Calculated properties

- low-density a-InGaZnO4 model with ρ = 5.53 g·cm⁻³, In atom (bonded to 5 O; to 6 O without the defect; 2.61 Å from the defect) at an O vacancy (charge 0; the missing O was bonded to 2 In, 1 Ga and 1 Zn; nearest metals Zn at 1.5 Å, Ga at 1.6 Å, In at 2.3 Å, In at 2.6 Å and Zn at 3.8 Å): r²SCAN (remark: such values missed their lab check, which had only other elements; a learned potential made the glass) quadrupole coupling constant C_Q of ¹¹⁵In -199 MHz, EFG asymmetry parameter η 0.39
- an interstitial O2 molecule in amorphous Ga2O3, at a site beside a void where it rests at charge 0 as a triplet O2 molecule, with O bonded to no metal, and O bonded to no metal, Fermi level at the conduction band minimum, against O2 gas: DD-PBE0 (remark: a learned potential made the glass; not checked against measurements, and a related check on crystals missed; without dispersion; one site in one model) E_f (q = 0) 0.91 eV, E_f (q = -1) -1.09 eV, E_f (q = -2) -2.69 eV
- clean monoclinic ZrO2(-111) slab, C atom (in C9H24HfN3; bonded to 3 H and N; one of 3 alike) of the adsorbed product of the step Hf(NEtMe)4 → Hf(NEtMe)3* + NEtMe*, coverage 0.75 per nm²: r2SCAN ΔSCF on r2SCAN+rVV10 geometries (remark: not checked against measurements; the product may have lower forms) ΔBE(C 1s) relative to C bonded to 3 H and 1 N in Hf(NEtMe)4(g) -0.16 eV, C 1s binding energy shift excluding final-state screening, with respect to C bonded to 3 H and N in gas-phase TEMAHf 0.98 eV, screening contribution to the C 1s binding energy shift with respect to C bound to 3 H and N in gaseous TEMAH -1.14 eV
- rock salt GaN with Lu on 33.3% of the cation sites, stress-free, one quasi-random Ga32Lu16N48 cell: r2SCAN+rVV10 volume per cation site 22.18 Å³
- interstitial N at the Σ5 (310)[001] symmetric tilt grain boundary in CsCl-type RuAl, one solute atom per 0.84 nm²: RPBE (remark: not checked against measurements) effect of solute on work of separation, per solute atom, Rice-Wang (positive = cohesion-enhancing, negative = embrittling), without solute rearrangement to other surface sites -0.60 eV
- amorphous SiO2 with 4.1 OH per nm², reaction O-H* + TiI4 → O-TiI3* + HI, 1.45 nm² cell: optB88-vdW//r2SCAN+rVV10 (remark: not checked against measurements; one patch of a glass that a learned potential made; the slab has a lower form) adsorbed-product state energy with respect to the isolated reactants -0.96 eV, energy of the separated products relative to the separated reactants -0.64 eV, desorption energy E_des of the gas-phase product 0.32 eV
- interstitially incorporated Co in amorphous InGaZnO4, charge +2, Fermi level at mid-gap, mean over cells' lowest sites: r2SCAN+rVV10 on r2SCAN geometries (remark: not checked against measurements; a learned potential made the glass) solution energy with bulk cobalt as the reference state -1.79 eV, solution energy with a gas-phase Co atom as reference -6.68 eV
- CH3CO/W(110) adsorption system: optB88-vdW//rev-vdW-DF2 (remark: the same calculation in rev-vdW-DF2 missed its lab check) formation energy relative to CH4(g), H2O(g) and H2(g) 0.37 eV
- diamond-cubic Ge (Fd-3m), interstitial Ti: r²SCAN (remark: the spin is unsure; a lower state may be missing) number of unpaired electrons (q = +2) 2, number of unpaired electrons (q = +1) 3, Ti site-projected magnetic moment inside the PAW augmentation sphere, defect charge +2 1.30 Bohr magnetons, Ti site-projected magnetic moment inside the PAW augmentation sphere, defect charge +1 1.61 Bohr magnetons
- amorphous Ga-Zn oxide (Ga:Zn = 1:5), O atom (bonded to 1 Ga and 2 Zn; 2.87 Å from the defect) at an O vacancy holding one H (charge -1; as H on metal; the missing O was bonded to 1 Ga and 3 Zn; nearest metals Zn at 1.4 Å, Zn at 1.9 Å, Zn at 2.0 Å, Ga at 2.3 Å and Zn at 3.3 Å): r²SCAN (remark: not checked against measurements; a learned potential made the glass; it may ionize in a larger cell; metals trap two of the electrons, and in HSE06 such forms are almost never as stable as charge +1; without the cell's charged background, about 0.2 eV higher per unit of positive charge; with the core hole its sign may differ) initial-state contribution to the O 1s binding energy shift from the average over O atoms in the defect-free film -0.37 eV, initial-state O 1s core-level binding energy shift relative to the same atom in the defect-free structure -0.17 eV
- clean (0001) facet of Ru, trimethoxy(propyl)silane adsorbed, 1.01 nm² cell: transition-state theory on r2SCAN+rVV10 Arrhenius activation energy E_a,des for desorption of the intact molecule, T = 250 °C 1.80 eV, log10 of the pre-exponential factor for molecular desorption in s⁻¹ at 250 °C 20.2, base-10 logarithm of the rate constant for desorption of the intact molecule in s⁻¹ at 150 °C -1.2, base-10 logarithm of the rate constant for desorption of the intact molecule in s⁻¹ at 250 °C 2.9, base-10 logarithm of the rate constant for desorption of the intact molecule in s⁻¹ at 350 °C 5.6, base-10 logarithm of the rate constant for desorption of the intact molecule in s⁻¹ at 450 °C 7.6
- fluorinated (111)-oriented slab of bixbyite In2O3 with 3.4 × 10¹⁴ fluorine atoms per cm², reaction In* + 3 F* + 2 PMe3(g) → In vacancy + InF3(PMe3)2(g) at a top In atom (originally bonded to 3 O and 3 F), 1.78 nm² cell: RPBE//r2SCAN+rVV10 (remark: not checked against measurements) overall energy of reaction per atom etched 1.94 eV
- amorphous indium gallium zinc oxide with an atomic ratio of In:Ga:Zn = 1:3:6, Ga atom (bonded to 4 O; 3.57 Å from the defect) at an O vacancy holding one H (charge +1; as H on metal; the missing O was bonded to 1 In, 1 Ga and 2 Zn; nearest metals Ga at 1.9 Å, Zn at 2.0 Å, Zn at 2.4 Å, In at 2.8 Å and Zn at 3.6 Å): HSE06 on r2SCAN geometries (remark: such values missed their lab check; a learned potential made the glass) ⁷¹Ga QCC (C_Q) 23.8 MHz
- gas-phase dissociative electron attachment e⁻ + SiMe2(SH) → SiMe(SH)⁻ + CH3: PBE0-D3(BJ)//ωB97X-D3(BJ) (remark: not checked against measurements) thermodynamic threshold (T = 0 K) 1.69 eV
- (Sc, Ta) co-doped monoclinic Hf0.5Zr0.5O2 (P21/c) with 3.12% Sc and 3.12% Ta on the cation sites, stress-free, one quasi-random Hf15Zr15ScTaO64 cell: r2SCAN+rVV10 (remark: not checked against measurements) energy above the polar orthorhombic phase (Pca2_1) -39.5 meV per formula unit
- short-circuited Ru(0001)/Hf0.5Zr0.5O2(111)/Ru(0001) capacitor with a polar Pca2_1 film, 6 cation planes thick, ordered alloy, hcp Ru strained to fit the film, abrupt single-domain model, polarization counted from cubic fluorite, with Si in place of all the outermost cations at its top interface, at the bottom electrode: PBEsol with a finer k-mesh on r2SCAN+rVV10 geometries (remark: the same calculation in r2SCAN+rVV10 missed its lab check; includes any change in the interface's bonding) ΔΦ_B for electrons (P away from electrode − P toward electrode) -0.10 eV
- dissociative electron capture by gaseous MoO2S to give MoO2⁻ and atomic sulfur: PBE0-D3(BJ)//ωB97X-D3(BJ) (remark: not checked against measurements) thermodynamic threshold (T = 0 K) 2.09 eV
- 2H-tungsten(IV) selenide, nearest-neighbor H_{i}–P_{Se} pair, 2H polytype, at the measured lattice, charge 0: r²SCAN (remark: such values missed their lab check, which had only other elements) initial-state W 4f core-level binding-energy shift relative to the perfect crystal, averaged over 3 atoms 2.9 Å from the defect center -0.17 eV, initial-state Se 3d core-level binding-energy shift relative to the perfect crystal, averaged over 9 atoms 3.3 Å from the defect center 0.01 eV, initial-state shift in Se 3d core-electron binding energy (ΔCEBE) from its perfect-crystal value, for a single atom 3.8 Å from the defect center 0.01 eV, initial-state shift in W 4f core-electron binding energy (ΔCEBE) from its perfect-crystal value, for a single atom 4.4 Å from the defect center 0.02 eV, initial-state Se 3d core-level binding-energy shift relative to the perfect crystal, averaged over 5 atoms 5.0 Å from the defect center -0.04 eV
- hafnon (hafnium(IV) silicate), Al_{Si} defect, charge 0, spin 1/2, about Cs symmetry: DD-PBE0 on HSE06 geometries (remark: a lower, rearranged state exists) total aluminum spin population -0.01 electrons, total hafnium spin population -0.02 electrons, total oxygen spin population 1.03 electrons, total silicon spin population 0.00 electrons
- layered hexagonal Ga0.75Sc0.25N kept flat, O substituting on 6.25% of the anion sites, with vacancies on 2.08% of the cation sites compensating, stress-free, one quasi-random Ga35Sc12N45O3 cell: DFT-LDA (remark: not checked against measurements) total energy relative to the wurtzite structure 227.0 meV per formula unit
- amorphous TiO2 with 4.1×10¹⁴ OH/cm², reaction O-[C6H11]* + Ru(EtCp)2 → O-Ru(EtCp)* + [C6H11]EtCp (Ru(EtCp)2 = bis(ethylcyclopentadienyl)ruthenium) at a full inhibitor layer of 3-hexyne (bound by hexyne + H* → C6H11*; 2.7 per nm²), less one molecule per cell,, 1.46 nm² cell: rev-vdW-DF2//r2SCAN+rVV10 (remark: not checked against measurements; one patch of a glass that a learned potential made) adsorbed-product state energy with respect to the isolated reactants 0.44 eV, energy of the separated products relative to the separated reactants 1.78 eV
- amorphous indium gallium zinc oxide with an atomic ratio of In:Ga:Zn = 2:1:3, Ga atom (bonded to 4 O; 3.64 Å from the defect) at an O vacancy (charge 0; the missing O was bonded to 2 In, 1 Ga and 1 Zn; nearest metals In at 1.9 Å, In at 2.2 Å, Ga at 2.4 Å, Zn at 3.0 Å and Zn at 3.4 Å): r²SCAN (remark: not checked against measurements; a learned potential made the glass; includes a lasting rearrangement of the glass; with the core hole its sign may differ) initial-state contribution to the Ga 1s binding energy shift from the average over Ga atoms in the defect-free film -0.03 eV, initial-state Ga 1s core-level binding energy shift relative to the same atom in the defect-free structure 0.10 eV
- reaction AlH3(N(CH3)3)* → AlH2(N(CH3)3)* + H* on Al/Sc-terminated Al3Sc(111) precovered with 6.9 Cl per nm², 1.16 nm² cell: harmonic transition-state theory on rev-vdW-DF2 (remark: this method missed its lab check on clean surfaces' barriers; an adsorbed state may be short-lived; it may split as it lands; may be too fast, as any rise to the separated fragments isn't counted) lg(k_fwd/s⁻¹) at 200 °C 10.7, lg(k_fwd/s⁻¹) at 300 °C 11.1, lg(k_fwd/s⁻¹) at 400 °C 11.5
- formation of SiF2(OSiH3)2 and SiH3(OH) from HF and SiF(OSiH3)3 in aqueous solution, undissociated molecules at 1 mol/L in pure water, no explicit solvent: ωB97M-V/C-PCM//B3LYP-D4 (remark: checked against only a few measurements) Gibbs free energy of reaction at 25 °C -20.4 kJ mol⁻¹